Calculated properties

Formula; System; Method; Φ at 6.5 adsorbates per nm² [eV]; Mean Bader partial charge summed over each adsorbate, at 6.5 adsorbates per square nanometer [e]; Φ at 7.4 adsorbates per nm² [eV]; Mean Bader partial charge summed over each adsorbate, at 7.4 adsorbates per square nanometer [e]; Φ at 8.4 adsorbates per nm² [eV]; Mean Bader partial charge summed over each adsorbate, at 8.4 adsorbates per square nanometer [e]
an adlayer of CH3 on Al-terminated RuAl(100); 1.07 nm² cell; rev-vdW-DF2; 5.05; -0.74; 5.18; -0.73; 5.28; -0.71